DFT results

Task: estimate the DFT-r2SCAN result for ScAl₂CON [#166].
Answer: density 3.51 g/cm³, energy above competing phases 24 meV/atom and cohesive energy 6.22 eV/atom

Q: What does DFT-r2SCAN give for Cd3MnTe2Se2 [C2]?
A: The largest atomic moment is 4.30 μB, the magnetisation is 0.00 T and the lead of parallel spins over the best other order is -7 meV per magnetic atom.

Q: What does DFT-r2SCAN give for Cs2NaIrO4 [I4/mmm]?
A: The magnetic moment is 0.0 μB per atom.

Task: estimate the PBEsol+U result for Li₂FeO₃ [#9].
Answer: electronic permittivity 11.83, lowest optical vibration at Γ 174 cm⁻¹ and highest vibration at Γ, with the longitudinal shift 684 cm⁻¹

Q: What does r²SCAN+rVV10 give for CaPd5SiAs2 [Cmcm]?
A: The volume is 18 Å³ per atom.

Task: estimate the DFT-PBE result for Na₃CuF₆ [#14].
Answer: largest atomic moment 1.11 μB, magnetisation 0.18 T and lead of parallel spins over the best other order 0.0 meV per magnetic atom

Q: What does r²SCAN with independent particles and HSE06's gap, at 589 nm give for Tl2HgZnF6 [R-3] (gap: HSE06, wavelength: 589, thickness: 500)?
A: The refractive index at 589 nm, if that lies below the direct gap is 1.86 and the birefringence at 589 nm, if that lies below the direct gap is 0.003.

Q: What does DFT-HSE06 give for KTlF₄ [#123]?
A: The calculated band gap is 4.0 eV.

Task: estimate the DFT-r2SCAN result for Ni₅CuGa₂Al₂ [#166] (non-spin-polarized).
Answer: volume 12 Å³ per atom

Task: estimate the DFT-r2SCAN result for GdRuSi [#129].
Answer: largest atomic moment 7.23 μB, magnetisation 1.53 T, size of the spin polarisation at Fermi level 2 % and lead of parallel spins over the best other order 23 meV per magnetic atom
In experiments on it, the saturation moment per atom is 2.3 μB (CeFeSi type, 4 K, approximate, field-oriented free powder, magnetometry).

Task: estimate the DFT-r2SCAN result for La2IrSi3 [P6/mmm].
Answer: density 7.06 g/cm³, energy above competing phases -48 meV/atom, cohesive energy 5.82 eV/atom and states at Fermi level 0.33 per eV per atom

Q: What does DFT-PBEsol give for V₂CrP₃ [#182]?
A: The formation energy is -0.8 eV per atom.

Q: What does r²SCAN+U give for EuRhSiH [#129]?
A: The energy of the trivalent state above the divalent one is 0.45 eV per ion and the shrinkage in volume from the divalent to the trivalent state is 11.5 %.

Task: estimate the constrained RPA (on PBEsol's bands without spin) result for Li₂AgF₄ [#14].
Answer: repulsion U in the frontier d bands by constrained RPA 2.5 eV, ratio U/W of the frontier d bands by constrained RPA 1.48 and ratio of the cost of moving an electron between two ions to its orbitals' spread by hopping 1.42

Task: estimate the DFT-r2SCAN result for UAu₅ [#216].
Answer: volume 20 Å³ per atom

Task: estimate the r²SCAN, harmonic result for Pd₃Sb [#59].
Answer: lowest optical phonon at Γ (negative if imaginary) by r2SCAN 59 cm⁻¹, highest phonon at Γ without the LO shift by r2SCAN 189 cm⁻¹, lowest phonon among the waves that double the cell (negative if imaginary) by r2SCAN -50 cm⁻¹, most imaginary phonon (negative, or 0 if there is none) by r2SCAN -50 cm⁻¹ and top of the phonon spectrum by r2SCAN 189 cm⁻¹